Simulation summary

| compound | system | theory | remark | result |
|---|---|---|---|---|
| β-Si3N4(0001) (NH2: 6.0 nm⁻², NH: 6.0 nm⁻²) | band of the antisymmetric C-H stretch of CH3 bonded to N (mixed with the antisymmetric C-H stretch of CH3 bonded to C; the higher in wavenumber of 2 such; 2 modes per cell) at the reacting site after the step N-H* + Mo(NtBu)2(NMe2)2 → N-Mo(NtBu)2(NMe2)* + HNMe2, 1.5 nm² surface cell | r²SCAN+rVV10 | such values missed their lab check in r2SCAN+rVV10; the product may have lower forms | lowest harmonic frequency in the band 3074 cm^-1; harmonic wave number of the uppermost mode in the band 3104 cm^-1 |
| bare copper (111) substrate | band of the C-H stretch of CH bonded to two C and Ru (5 modes per cell) at the reacting site after the step RuCp2 → Ru(C5H5)* + C5H5*, 0.9 nm² surface cell | r²SCAN+rVV10 | such values missed their lab check in r2SCAN+rVV10; the product may have lower forms | lowest harmonic frequency in the band 3203 cm^-1; harmonic wave number of the uppermost mode in the band 3232 cm^-1 |
| Si(100)-(2×1), with one H on each dimer atom | band of the skeletal bend at C bonded to two C and O (mixed with the rock of CH3 bonded to C; antisymmetric Ir-O stretch of O bonded to C and Ir; the 2nd highest in wavenumber of 4 such; 6 modes per cell) at the reacting site after the step Si-H* + Ir(acac)3 → Si-Ir(acac)2* + Hacac, 1.2 nm² cell | r²SCAN+rVV10 | the product may have lower forms | lowest harmonic frequency in the band 642 cm^-1; harmonic wave number of the uppermost mode in the band 712 cm^-1 |
| bare iridium (111) substrate | band of the rock of CH3 bonded to N (mixed with the antisymmetric N-C stretch of CH3 bonded to N; the 2nd highest in wavenumber of 3 such; 6 modes per cell) at the reacting site after the step Ti(NMe2)4 → Ti(NMe2)3* + NMe2*, 1.0 nm² surface cell | r²SCAN+rVV10 | such values missed their lab check in r2SCAN+rVV10; the product may have lower forms | lowest harmonic frequency in the band 1129 cm^-1; harmonic wave number of the uppermost mode in the band 1147 cm^-1 |
| bare molybdenum (110) substrate | band of the skeletal bend at C bonded to O and W (mixed with the skeletal bend at W bonded to five C and four Mo; skeletal bend at C bonded to three Mo, O and W; 3 modes per cell) at the reacting site after the step W(CO)6 → W(CO)5* + CO*, 1.1 nm² surface cell | r²SCAN+rVV10 | such values missed their lab check in r2SCAN+rVV10; the product may have lower forms | lowest harmonic frequency in the band 484 cm^-1; harmonic wave number of the uppermost mode in the band 516 cm^-1 |
| hydroxylated (101) face of α-cristobalite SiO2 with 4.9 OH nm⁻² present as single silanols | band of the antisymmetric deformation of CH3 bonded to N (4 modes per cell) at the reacting site before the step O-Hf(C5H5)(NMe2)(OH)* + H2O → O-Hf(C5H5)(OH)2* + HNMe2 (earlier: HfCp(NMe2)3 binds at O-H and loses NMe2 as HNMe2, then H2O replaces the grafted group's NMe2 with OH, releasing HNMe2), 1.6 nm² surface cell | r²SCAN+rVV10 | such values missed their lab check in r2SCAN+rVV10 | lowest harmonic frequency in the band 1463 cm^-1; harmonic wave number of the uppermost mode in the band 1511 cm^-1; harmonic vibrational wavenumber for light polarised along the surface normal 1490 cm^-1; harmonic frequency for in-plane polarization 1481 cm^-1 |
| bare aluminum (111) substrate | band of the C-H stretch of CH bonded to two C and Ru (5 modes per cell) at the reacting site after the step RuCp2 → Ru(C5H5)* + C5H5*, 1.1 nm² surface cell | r²SCAN+rVV10 | such values missed their lab check in r2SCAN+rVV10; the product may have lower forms | lowest harmonic frequency in the band 3202 cm^-1; harmonic wave number of the uppermost mode in the band 3231 cm^-1 |